{"compound": "GaN (gallium(III) nitride)", "system": "Ca atom occupying a Ga lattice site, charge 0, spin 1/2, about Cs symmetry, nucleus: Ga with 4 N at 1.93 to 1.95 Å, 3.38 Å from the atom with the most spin", "method": "r2SCAN on HSE06 geometries", "C_Q(⁶⁹Ga) [MHz]": -3.29, "net spin within the atom's Voronoi cell [electrons]": -0.002}